[hybrid DFT (HSE06)] tetragonal barium bismuth oxide (Ba5Bi2O2) (P4/mmm), H_{i} (q = 0), 36-atom cell, from the pure elements (remark: doubtful: it includes the strain energy of another functional's geometry): defect formation energy = 0.25 eV
[TASK] cubic Pt7Ag intermetallic (Fm-3m), Ag_{Pt} (q = 0) (next to 12 Pt), 32-atom cell: density of states within about 0.4 eV of the Fermi level = 1.040 states/eV per atom
[BLYP+D3(BJ)] BaSrZnSeO6 (F-43m): energy of formation = -1.88 eV per atom
[vdW-DF3-opt2] orthorhombic WMoS2Se2 (Pmc21): hole mass (harmonic mean over directions) = 0.859 m_e
[r²SCAN+rVV10] hexagonal barium strontium nickel oxide (BaSrNi2O6) (P-6m2) (remark: doubtful): hole mass (harmonic mean over directions) = 2.284 m_e
[DFT (r2SCAN)] RaZnPF (P4/nmm), (100) surface, 8.3 Å film: electron affinity = 2.27 eV
[vdW-DF3-opt2] tetragonal Ta5Mo4Pt intermetallic (P4/mmm): density of states within about 0.2 eV of the Fermi level = 0.776 states/eV per atom
[DFT (r2SCAN)] tetragonal lanthanum ruthenium platinum phosphide (La2RuPt3P4) (P-4m2), P_{i} (q = 0), 30-atom cell: density of states within about 0.4 eV of the Fermi level = 0.341 states/eV per atom
[optB88-vdW] BaLa2Pt (R-3m) (remark: doubtful: it includes the strain energy of another functional's geometry): energy of formation = -0.53 eV per atom
[OFR2] trigonal lithium ruthenium bromide (Li2RuBr6) (P-31m): net moment = 0.22 μB per atom
[DFT (r2SCAN)] tetragonal NiAgCu2 intermetallic (I4/mmm), H_{i} (q = 0), 32-atom cell: density of states within about 0.4 eV of the Fermi level = 0.521 states/eV per atom
[r²SCAN+SOC] tetragonal Sc4AsPSb2 (P4/mmm): density of states within about 0.4 eV of the Fermi level = 0.132 states/eV per atom, energy of mixing from Sc2AsSb and Sc2PSb in the P4/mmm structure = 1.798 meV/atom
[DFT (PBEsol)] Ir2PdNi (R-3m), (11-20) surface, 5.4 Å film: work function = 5.15 eV
[r²SCAN+SOC] hexagonal scandium palladium silicide (ScPdSi) (P-6m2), (11-20)-oriented surface, 6.3 Å film (remark: doubtful: the cells may differ in a second way, such as a distortion that only some of them made, so their differences needn't come from the stated change): work function = 4.17 eV
[DFT (r2SCAN)] monoclinic barium calcium oxide (Ba5CaO6) (C2/m) (remark: doubtful: two programs disagree under PBEsol): energy of formation = -2.83 eV per atom
[DFT (LDA)] Sr2SbNO3 (Cmcm): mean electron mass = 0.35 electron masses
[PBEsol+D3(BJ)] orthorhombic barium selenide (Ba2Se3) (Cmc21), V_{Ba} (q = 0), 30-atom cell: theoretical widest gap near the Fermi level = 1.085 eV, theoretical gap between filled and empty levels = 1.085 eV
[DFT (PBEsol)] orthorhombic TaRhZn2 intermetallic (Cmm2): bulk modulus = 159 GPa
[r²SCAN+rVV10] antiperovskite Sr3SnO (Pm-3m), As_{Sn}, 25% As: theoretical gap between filled and empty levels = 0.000 eV
[hybrid DFT (HSE06)] tetragonal Ba3Sr4 intermetallic (I4/mmm), (1 0 1)-oriented surface, 9.5 Å film: density of states within about 0.2 eV of the Fermi level = 1.349 states/eV per atom
[optB88-vdW] HfTi3As2P2 (P3m1): density of states within about 0.2 eV of the Fermi level = 0.361 states/eV per atom
[vdW-DF-cx] CuB2SnO6 (P-1), neutral copper antisite on the boron site, 30-atom supercell, referenced to the pure elements (remark: doubtful: it includes the strain energy of another functional's geometry): defect formation energy = 6.99 eV
[hybrid DFT (HSE06)] monoclinic AcCN2F (P21/m): lattice constant a = 5.477 Å, lattice constant b = 4.138 Å, lattice constant c = 6.677 Å
[r²SCAN+SOC] La2Rh2Au (Cmmm) (remark: doubtful: it includes the strain energy of another functional's geometry): energy of formation = -0.80 eV per atom